When BiIn2Te3 (Immm, #71) is calculated with r2SCAN+rVV10, the bulk modulus B is 44 GPa.
When CdZn2S3 (Cc) is calculated with HSE06 hybrid DFT, the calculated lowest direct bandgap is 2.78 eV, the calculated energy gap including spin-orbit interaction is 2.75 eV, the D_calc is 4.34 g/cm^3 and the energy above the lowest-energy combination of other phases is 10 meV atom⁻¹.